DFT results

Cd2 Se1 Te1 in I-42d, No. 122, at 0.5 GPa
functional: SevenNet-0+D3(BJ) (machine-learned potential)
wavenumber of the lowest-lying optical phonon at the Brillouin zone centre (negative if imaginary): 28.23 1/cm

Au1 Ta2 in Fmmm, No. 69
functional: PBEsol
wavenumber of the lowest-lying optical phonon at the Brillouin zone centre (negative if imaginary): 68.90 1/cm